Computed values

At the DFT (PBE) level, WMoTe4 in Pmma shows a calculated band gap of 0.8 eV.

At the DFT (r2SCAN) level, InAlAs2 in P-3m1 shows a calculated band gap of 0.0 eV.

According to PBE+rVV10L, IrSn2 in Fm-3m has a calculated band gap of 0.0 eV. When it is measured, the band gap is 0 eV (a metal, no gap).

According to hybrid DFT (HSE06), SnGeSeTe in R3m has a calculated band gap of 0.4 eV.